Computed values

HfO₂(001) (monoclinic, fluorinated, bridging F: 7.6 nm⁻²), C atom (bonded to 3 F and C; C-F 1.33 to 1.37 Å, C-C 1.52 Å) of intact adsorbed hexafluoroacetylacetone (enol), coverage 0.95 per nm² by r2SCAN+rVV10 (remark: one of several forms of this termination; the surface is metastable, as it has a lower form; at best metastable, as a reacted form is lower) → z coordinate relative to the highest non-hydrogen atom of the slab without adsorbate 2.2 angstrom
bare CoSi2(111), ending in a Si-Co-Si trilayer, Cl atom (in Cl5W; bonded to W; Cl-W 2.27 Å; one of 2 alike) of reacted WCl6 (split into Cl5W (on Co and Si) and Cl (on Si)), coverage 0.91 per nm² by r2SCAN+rVV10 (remark: other products may be lower) → z coordinate relative to the highest non-hydrogen atom of the slab without adsorbate 2.6 angstrom
p(2×2)-O/Ir(111) (0.25 ML, fcc hollow), F atom (bonded to S; F-S 1.57 Å; one of 2 alike) of intact adsorbed SF4, coverage 0.98 per nm² by r2SCAN+rVV10 (remark: at best metastable, as a reacted form is lower) → z coordinate relative to the highest non-hydrogen atom of the slab without adsorbate 2.2 angstrom
(2×1)-reconstructed Si(100) surface with one Si–OH and one Si–H per dimer, all Si–OH on the same side of the row, C atom (in a molecule with no bond to the surface; bonded to N and 2 C; C-N 1.36 Å, C-C 1.39 to 1.41 Å) of intact adsorbed benzotriazole, coverage 0.85 per nm² by r2SCAN+rVV10 (remark: the surface is metastable, as it has a lower form) → z coordinate relative to the highest non-hydrogen atom of the slab without adsorbate 2.2 angstrom